Calculated properties

Formula & Case & Functional & Remark & Initial-state chemical shift of the O 1s binding energy from its mean in the defect-free film [eV] & Initial-state ΔBE(O 1s) vs. the same atom without the defect [eV] \\
\hline
a-GaZnO (Ga:Zn = 5:1) & O atom (bonded to 3 Ga; 3.12 Å from the defect) at an O vacancy (charge +2; the missing O was bonded to 3 Ga; nearest metals Ga at 1.5 Å, Ga at 2.0 Å, Ga at 2.8 Å, Ga at 3.0 Å and Ga at 3.4 Å) & r²SCAN & not checked against measurements; a learned potential made the glass; without the cell's charged background, about 0.2 eV higher per unit of positive charge; with the core hole its sign may differ & -0.43 & -0.41 \\
amorphous 2:1:3 indium-gallium-zinc oxide & O atom (bonded to 1 In, 1 Ga and 2 Zn; 2.86 Å from the defect) at an O vacancy holding one H (charge -1; as H on metal; the missing O was bonded to 2 In, 1 Ga and 1 Zn; nearest metals In at 2.0 Å, In at 2.2 Å, Zn at 2.5 Å, Ga at 3.0 Å and Zn at 3.1 Å) & r²SCAN & not checked against measurements; a learned potential made the glass; metals trap two of the electrons, and in HSE06 such forms are almost never as stable as charge +1; without the cell's charged background, about 0.2 eV higher per unit of positive charge; with the core hole its sign may differ & 0.07 & 0.16 \\
amorphous 2:3:1 indium-gallium-zinc oxide & O atom (bonded to 2 In and 1 Ga; 3.57 Å from the defect) at an O vacancy holding one H (charge -1; as H on metal; the missing O was bonded to 3 In; nearest metals In at 1.8 Å, In at 2.3 Å, In at 2.5 Å, Zn at 2.9 Å and Ga at 3.0 Å) & r²SCAN & not checked against measurements; a learned potential made the glass; metals trap two of the electrons, and in HSE06 such forms are almost never as stable as charge +1; without the cell's charged background, about 0.2 eV higher per unit of positive charge; with the core hole its sign may differ & -0.28 & -0.28 \\
amorphous 1:1:2 indium-gallium-zinc oxide & O atom (neighbours Zn at 1.88 Å (which has 3 O), Zn at 1.88 Å (3 O), Zn at 1.99 Å (3 O), In at 2.28 Å (5 O); 2.93 Å from the defect) at an O vacancy holding one H (charge +1; as H on metal; the missing O was bonded to 1 Ga and 2 Zn; nearest metals Ga at 1.9 Å, Zn at 1.9 Å, Zn at 2.5 Å, Ga at 3.3 Å and Zn at 3.4 Å) & r²SCAN & not checked against measurements; a learned potential made the glass; without the cell's charged background, about 0.2 eV higher per unit of positive charge; with the core hole its sign may differ & 0.77 & 0.85 \\
a-GaZnO (Ga:Zn = 1:1) & O atom (bonded to 1 Ga and 2 Zn; 2.96 Å from the defect) at an O vacancy with one H 2.2 Å away (charge -1; as H on metal; the missing O was bonded to 1 Ga and 3 Zn; the metals nearest to the vacant site are Zn at 1.5 Å, Zn at 1.9 Å, Zn at 2.1 Å, Ga at 2.3 Å and Ga at 3.4 Å) & r²SCAN & not checked against measurements; a learned potential made the glass; the structure isn't a minimum in HSE06; metals trap two of the electrons; without the cell's charged background, about 0.2 eV higher per unit of positive charge; with the core hole its sign may differ & -0.66 & -0.19 \\
amorphous 1:4:1 indium-gallium-zinc oxide & O atom (bonded to 1 In and 2 Ga; 2.74 Å from the defect) at an O vacancy holding one H (charge +1; as H on metal; the missing O was bonded to 3 Ga and 1 Zn; nearest metals Ga at 1.8 Å, Ga at 2.0 Å, Ga at 2.4 Å, Zn at 2.6 Å and Ga at 3.6 Å) & r²SCAN & not checked against measurements; a learned potential made the glass; without the cell's charged background, about 0.2 eV higher per unit of positive charge; with the core hole its sign may differ & -0.12 & 0.04 \\
non-crystalline In$_{2}$O$_{3}$ & O atom (bonded to 3 In; 3.97 Å from the defect) at interstitial H (charge +1; as a hydroxyl; nearest metals In at 2.6 Å, In at 2.6 Å, In at 2.6 Å, In at 2.7 Å and In at 2.8 Å) & r²SCAN & not checked against measurements; a learned potential made the glass; without the cell's charged background, about 0.2 eV higher per unit of positive charge; with the core hole its sign may differ & -0.17 & 0.11 \\
amorphous In-Ga oxide (In:Ga = 2:1) & O atom (bonded to 3 In and 1 Ga; 2.70 Å from the defect) at an O vacancy holding one H (charge +1; as H on metal; the missing O was bonded to 1 In and 2 Ga; nearest metals Ga at 1.8 Å, Ga at 2.0 Å, In at 2.6 Å, In at 3.3 Å and In at 3.3 Å) & r²SCAN & not checked against measurements; a learned potential made the glass; without the cell's charged background, about 0.2 eV higher per unit of positive charge; with the core hole its sign may differ & 0.61 & 0.09 \\
amorphous InGaZnO4 of low density (5.53 g/cm³) & O atom (bonded to 1 In, 1 Ga and 1 Zn; 2.83 Å from the defect) (the lower in shift of 2 such) at an O vacancy holding two H (charge 0; as two H on metals; the missing O was bonded to 3 In and 1 Ga; nearest metals Ga at 1.9 Å, In at 2.3 Å, In at 2.4 Å, In at 2.8 Å and Zn at 3.3 Å) & r²SCAN & not checked against measurements; a learned potential made the glass; includes a lasting rearrangement of the glass; with the core hole its sign may differ & -0.46 & 0.08 \\
amorphous In-Ga-Zn oxide (In:Ga:Zn = 3:2:1) & O atom (bonded to 2 Ga and 1 Zn; 2.82 Å from the defect) at an O vacancy holding one H (charge +1; as H on metal; the missing O was bonded to 2 In, 1 Ga and 1 Zn; nearest metals Ga at 1.8 Å, Zn at 2.1 Å, In at 2.2 Å, In at 2.5 Å and In at 3.4 Å) & r²SCAN & not checked against measurements; a learned potential made the glass; without the cell's charged background, about 0.2 eV higher per unit of positive charge; with the core hole its sign may differ & 0.26 & -0.04 \\
amorphous Ga2O3 & O atom (bonded to 3 Ga; to 4 Ga without the defect; 3.26 Å from the defect) at an O vacancy (charge +2; the missing O was bonded to 3 Ga; nearest metals Ga at 1.6 Å, Ga at 2.1 Å, Ga at 2.2 Å, Ga at 3.1 Å and Ga at 3.3 Å) & r²SCAN & not checked against measurements; a learned potential made the glass; includes a lasting rearrangement of the glass; without the cell's charged background, about 0.2 eV higher per unit of positive charge; with the core hole its sign may differ & 0.06 & -0.20 \\
a-InZnO (In:Zn = 2:1) & O atom (bonded to 2 In and 2 Zn; 3.75 Å from the defect) at interstitial H (charge +1; as a hydroxyl; nearest metals Zn at 2.4 Å, Zn at 2.5 Å, Zn at 2.5 Å, In at 2.8 Å and Zn at 2.9 Å) & r²SCAN & not checked against measurements; a learned potential made the glass; without the cell's charged background, about 0.2 eV higher per unit of positive charge; with the core hole its sign may differ & 0.18 & 0.34 \\
a-InZnO (In:Zn = 1:3) & O atom (bonded to 1 In and 3 Zn; 3.63 Å from the defect) at interstitial H (charge +1; as a hydroxyl; nearest metals Zn at 2.2 Å, Zn at 2.5 Å, In at 2.7 Å, In at 2.8 Å and Zn at 2.8 Å) & r²SCAN & not checked against measurements; a learned potential made the glass; without the cell's charged background, about 0.2 eV higher per unit of positive charge; with the core hole its sign may differ & 0.00 & 0.42 \\
amorphous 5:1:6 indium-gallium-zinc oxide & O atom (bonded to 1 In, 1 Ga and 1 Zn; 2.08 Å from the defect) at interstitial H (charge -1; as a hydroxyl; nearest metals In at 2.7 Å, Zn at 2.7 Å, Ga at 2.8 Å, Zn at 2.8 Å and Zn at 3.3 Å) & r²SCAN & not checked against measurements; a learned potential made the glass; it may ionize in a larger cell; metals trap two of the electrons, and in HSE06 such forms are almost never as stable as charge +1; without the cell's charged background, about 0.2 eV higher per unit of positive charge; with the core hole its sign may differ & -0.07 & 0.21 \\
a-InGaO (In:Ga = 3:1) & O atom (bonded to 3 In; 2.75 Å from the defect) at an O vacancy holding two H (charge 0; as two H on metals; the missing O was bonded to 4 In; nearest metals In at 2.2 Å, In at 2.2 Å, In at 2.2 Å, In at 2.4 Å and In at 3.7 Å) & r²SCAN & not checked against measurements; a learned potential made the glass; with the core hole its sign may differ & -0.32 & 0.10 \\
amorphous 1:1:4 indium-gallium-zinc oxide & O atom (bonded to 1 Ga and 2 Zn; 3.57 Å from the defect) at an O vacancy (charge +2; the missing O was bonded to 4 Zn; nearest metals Zn at 1.9 Å, Zn at 2.0 Å, Zn at 2.2 Å, Zn at 2.5 Å and Zn at 3.4 Å) & r²SCAN & not checked against measurements; a learned potential made the glass; includes a lasting rearrangement of the glass; without the cell's charged background, about 0.2 eV higher per unit of positive charge; with the core hole its sign may differ & 0.03 & -0.14 \\
a-InZnO (In:Zn = 1:5) & O atom (bonded to 4 Zn; 2.78 Å from the defect) at an O vacancy with one H 2.3 Å away (charge -1; as H on metal; the missing O was bonded to 1 In and 4 Zn; the metals nearest to the vacant site are Zn at 1.5 Å, Zn at 1.7 Å, Zn at 2.0 Å, Zn at 2.4 Å and In at 2.4 Å) & r²SCAN & not checked against measurements; a learned potential made the glass; it may ionize in a larger cell; metals trap two of the electrons, and in HSE06 such forms are almost never as stable as charge +1; without the cell's charged background, about 0.2 eV higher per unit of positive charge; with the core hole its sign may differ & -0.23 & -0.05 \\
amorphous 1:2:1 indium-gallium-zinc oxide & O atom (bonded to 1 In and 2 Ga; to 2 In and 2 Ga without the defect; 3.38 Å from the defect) at an O vacancy holding one H (charge +1; as H on metal; the missing O was bonded to 1 In and 2 Ga; nearest metals Ga at 1.8 Å, Ga at 2.2 Å, In at 3.3 Å, In at 3.4 Å and Ga at 3.5 Å) & r²SCAN & not checked against measurements; a learned potential made the glass; without the cell's charged background, about 0.2 eV higher per unit of positive charge; with the core hole its sign may differ & 0.51 & -0.16 \\
amorphous Ga-Zn oxide (Ga:Zn = 1:2) & O atom (bonded to 1 Ga and 2 Zn; 2.22 Å from the defect) at interstitial H (charge +1; as a hydroxyl; nearest metals Zn at 2.5 Å, Ga at 2.5 Å, Zn at 2.6 Å, Zn at 2.9 Å and Zn at 3.1 Å) & r²SCAN & not checked against measurements; a learned potential made the glass; without the cell's charged background, about 0.2 eV higher per unit of positive charge; with the core hole its sign may differ & -0.48 & 0.27 \\
amorphous 5:1:3 indium-gallium-zinc oxide & O atom (bonded to 4 In; 3.03 Å from the defect) at interstitial H (charge +1; as a hydroxyl; nearest metals Ga at 2.3 Å, In at 2.5 Å, Ga at 2.8 Å, In at 2.9 Å and Zn at 3.0 Å) & r²SCAN & not checked against measurements; a learned potential made the glass; includes a lasting rearrangement of the glass; without the cell's charged background, about 0.2 eV higher per unit of positive charge; with the core hole its sign may differ & -0.17 & 0.22 \\
amorphous In-Ga-Zn oxide (In:Ga:Zn = 3:1:1) & O atom (of a hydroxyl; neighbours In at 2.18 Å (which has 6 O), In at 2.23 Å (5 O), In at 2.32 Å (5 O); H at 0.998 Å; 1.0 Å from the defect) at interstitial H (charge +1; as a hydroxyl; nearest metals In at 2.6 Å, Ga at 2.7 Å, In at 2.7 Å, In at 2.9 Å and In at 3.0 Å) & r²SCAN & not checked against measurements; a learned potential made the glass; without the cell's charged background, about 0.2 eV higher per unit of positive charge; with the core hole its sign may differ & 1.17 & 1.46 \\
amorphous 3:1:2 indium-gallium-zinc oxide & O atom (bonded to 3 In and 1 Zn; 2.91 Å from the defect) at interstitial H (charge -1; as a hydroxyl; nearest metals Ga at 2.3 Å, Zn at 2.6 Å, In at 2.7 Å, Ga at 2.8 Å and In at 2.8 Å) & r²SCAN & not checked against measurements; a learned potential made the glass; it may ionize in a larger cell; metals trap two of the electrons, and in HSE06 such forms are almost never as stable as charge +1; without the cell's charged background, about 0.2 eV higher per unit of positive charge; with the core hole its sign may differ & 0.16 & -0.06 \\
amorphous 4:1:1 indium-gallium-zinc oxide & O atom (bonded to 4 In; 3.15 Å from the defect) at interstitial H (charge -1; as a hydroxyl; nearest metals Zn at 2.3 Å, In at 2.6 Å, In at 2.6 Å, Zn at 2.9 Å and In at 3.0 Å) & r²SCAN & not checked against measurements; a learned potential made the glass; it may ionize in a larger cell; metals trap two of the electrons, and in HSE06 such forms are almost never as stable as charge +1; without the cell's charged background, about 0.2 eV higher per unit of positive charge; with the core hole its sign may differ & 0.09 & -0.01 \\
amorphous In-Ga oxide (In:Ga = 1:1) & O atom (bonded to 2 In and 1 Ga; 4.00 Å from the defect) at interstitial H (charge -1; as a hydroxyl; nearest metals In at 2.5 Å, In at 2.5 Å, In at 2.6 Å, In at 2.8 Å and Ga at 3.0 Å) & r²SCAN & not checked against measurements; a learned potential made the glass; metals trap two of the electrons, and in HSE06 such forms are almost never as stable as charge +1; includes a lasting rearrangement of the glass; without the cell's charged background, about 0.2 eV higher per unit of positive charge; with the core hole its sign may differ & -0.18 & 0.02 \\
a-GaZnO (Ga:Zn = 2:1) & O atom (bonded to 3 Ga; 2.97 Å from the defect) at an O vacancy holding two H (charge 0; as two H on metals; the missing O was bonded to 2 Ga and 2 Zn; nearest metals Ga at 2.2 Å, Ga at 2.4 Å, Zn at 2.5 Å, Zn at 2.6 Å and Ga at 3.6 Å) & r²SCAN & not checked against measurements; a learned potential made the glass; with the core hole its sign may differ & -0.57 & -0.05 \\
amorphous 10:1:1 indium-gallium-zinc oxide & O atom (neighbours In at 2.05 Å (which has 5 O), In at 2.09 Å (5 O), In at 2.18 Å (5 O); 2.56 Å from the defect) at an O vacancy holding one H (charge +1; as H on metal; the missing O was bonded to 3 In and 1 Ga; nearest metals Ga at 1.8 Å, In at 2.2 Å, In at 2.5 Å, In at 2.8 Å and In at 3.6 Å) & r²SCAN & not checked against measurements; a learned potential made the glass; the structure isn't a minimum in HSE06; without the cell's charged background, about 0.2 eV higher per unit of positive charge; with the core hole its sign may differ & 0.15 & 0.32 \\
amorphous In-Ga-Zn oxide (In:Ga:Zn = 1:3:6) & O atom (bonded to 2 Ga and 2 Zn; to 1 Ga and 2 Zn without the defect; 3.62 Å from the defect) at an O vacancy (charge +2; the missing O was bonded to 1 Ga and 3 Zn; nearest metals Zn at 2.0 Å, Zn at 2.1 Å, Zn at 2.1 Å, Ga at 2.5 Å and Zn at 3.2 Å) & r²SCAN & not checked against measurements; a learned potential made the glass; without the cell's charged background, about 0.2 eV higher per unit of positive charge; with the core hole its sign may differ & 0.10 & 0.05 \\
a-InGaO (In:Ga = 1:5) & O atom (bonded to 1 In and 3 Ga; 2.97 Å from the defect) at an O vacancy holding one H (charge -1; as H on metal; the missing O was bonded to 3 Ga; nearest metals Ga at 1.8 Å, Ga at 1.8 Å, Ga at 2.6 Å, Ga at 3.4 Å and Ga at 3.5 Å) & r²SCAN & not checked against measurements; a learned potential made the glass; metals trap two of the electrons, and in HSE06 such forms are almost never as stable as charge +1; includes a lasting rearrangement of the glass; without the cell's charged background, about 0.2 eV higher per unit of positive charge; with the core hole its sign may differ & 0.39 & -0.01 \\
amorphous In-Ga-Zn oxide (In:Ga:Zn = 2:1:1) & O atom (bonded to 3 In and 1 Ga; 3.01 Å from the defect) at interstitial H (charge +1; as a hydroxyl; nearest metals In at 2.5 Å, In at 2.5 Å, Ga at 2.5 Å, Ga at 2.5 Å and In at 2.9 Å) & r²SCAN & not checked against measurements; a learned potential made the glass; without the cell's charged background, about 0.2 eV higher per unit of positive charge; with the core hole its sign may differ & 0.42 & 0.27 \\
amorphous In-Zn oxide (In:Zn = 1:2) & O atom (bonded to 1 In and 3 Zn; 3.24 Å from the defect) at an O vacancy (charge +2; the missing O was bonded to 1 In and 3 Zn; nearest metals Zn at 1.8 Å, In at 2.5 Å, Zn at 2.5 Å, Zn at 2.6 Å and In at 3.3 Å) & r²SCAN & not checked against measurements; a learned potential made the glass; includes a lasting rearrangement of the glass; without the cell's charged background, about 0.2 eV higher per unit of positive charge; with the core hole its sign may differ & 0.32 & -0.07 \\
amorphous In-Zn oxide (In:Zn = 5:1) & O atom (bonded to 2 In and 2 Zn; 3.54 Å from the defect) at an O vacancy with one H 3.4 Å away (charge -1; as H on metal; the missing O was bonded to 3 In and 1 Zn; the metals nearest to the vacant site are In at 1.7 Å, In at 2.0 Å, In at 2.4 Å, In at 2.5 Å and Zn at 3.7 Å) & r²SCAN & not checked against measurements; a learned potential made the glass; the structure isn't a minimum in HSE06; it may ionize in a larger cell; metals trap two of the electrons, and in HSE06 such forms are almost never as stable as charge +1; without the cell's charged background, about 0.2 eV higher per unit of positive charge; with the core hole its sign may differ & 0.40 & -0.10 \\
amorphous 2:1:2 indium-gallium-zinc oxide & O atom (bonded to 2 In and 1 Zn; 3.15 Å from the defect) at interstitial H (charge -1; as a hydroxyl; nearest metals Zn at 2.5 Å, In at 2.7 Å, In at 2.8 Å, In at 3.0 Å and Zn at 3.1 Å) & r²SCAN & not checked against measurements; a learned potential made the glass; metals trap two of the electrons, and in HSE06 such forms are almost never as stable as charge +1; includes a lasting rearrangement of the glass; without the cell's charged background, about 0.2 eV higher per unit of positive charge; with the core hole its sign may differ & -0.47 & -0.25 \\